First-principles data

When alpha-NaAlO2 (+1.2% biaxial strain in the (0001) plane) is calculated with DFT-PBE, the lattice constant a is 2.935 Å, the lattice parameter c is 16.02 Å, the ρ is 3.417 g/cm³, the average nearest-neighbor distance is 2.071 Å, the shortest O–neighbor distance in the first coordination shell is 1.970 Å and the distance from O to its farthest first-shell neighbor is 1.970 Å. Experiment gives NaAlO2 (α-NaFeO2 type, R-3m) a = 2.868, c = 15.88 Å (high-pressure form, synthesised at 110 kbar and 900 C) and a density of 3.61 g/cm³ (high-pressure form, synthesised at 110 kbar and 900 C).